DFT results

With LAK, we obtain for monoclinic H$_{2}$PbRu$_{2}$As$_{2}$O$_{10}$ in C2/m, no. 12 (remark: not the ground state) a magnetic moment of 0.12 μB per atom. With DFT-PBE, we obtain for orthorhombic VNbO$_{4}$ in Cmmm, no. 65 (+1% (100) biaxial strain) a magnetic moment of 0.32 μB per atom. Calculations on tetragonal Mg$_{2}$Cu$_{3}$O$_{5}$ in I$\bar{4}$m2, no. 119 with DFT-PBEsol yield a magnetic moment of 0.11 μB per atom. Calculations on tetragonal HfVN$_{2}$ in P4/mmm, no. 123 with LAK yield a magnetic moment of 0.52 μB per atom. With PBE+U, we obtain for monoclinic LiMn$_{2}$N$_{2}$F$_{2}$ in Cm, no. 8 (remark: not the ground state) a magnetic moment of 1.00 μB per atom. Calculations on tetragonal Co$_{4}$SnP$_{8}$ in I4$_{1}$/a, no. 88 with DFT-PBE yield a magnetic moment of 0.00 μB per atom. With RPBE, we obtain for Li3FeN2 in Ibam (at 4 GPa) a magnetic moment of 0.16 μB per atom. With DFT-PBE, we obtain for trigonal Ti$_{2}$ReMoS$_{8}$ in P3m1, no. 156 a magnetic moment of 0.04 μB per atom. With DFT-PBEsol, we obtain for cobalt blue (CoAl$_{2}$O$_{4}$) (+3.6% (001) biaxial strain) a magnetic moment of 0.00 μB per atom. With DFT-PBE, we obtain for MnZn3 in Cmmm (on the lattice of MnCu3) a magnetic moment of 0.48 μB per atom. Calculations on orthorhombic GdHf$_{2}$SiC in Cmcm, no. 63 with PBE+U yield a magnetic moment of 0.00 μB per atom. Calculations on rhombohedral TiPTe$_{3}$ in R$\bar{3}$, no. 148 with DFT-HSE06 yield a magnetic moment of 0.23 μB per atom. Calculations on tetragonal MnCoNi$_{6}$ in P4/mmm, no. 123 with DFT-r2SCAN yield a magnetic moment of 1.28 μB per atom. Calculations on Hf2TiVN4 in P2/m (-0.8% biaxial strain in the (001) plane) with DFT-PBE yield a magnetic moment of 0.00 μB per atom. With DFT-PBE, we obtain for monoclinic Cr$_{3}$PdSi$_{6}$ in C2/m, no. 12 a magnetic moment of 0.00 μB per atom. With WC, we obtain for rhombohedral bismuth ferrite in R3c, no. 161 a magnetic moment of 0.00 μB per atom. In the lab, BiFeO3 (perovskite) shows a saturation moment per atom of 0.01 μB (in a saturating field, 5 K, weak ferromagnetism of canted antiferromagnet, epitaxial film, SQUID magnetometry).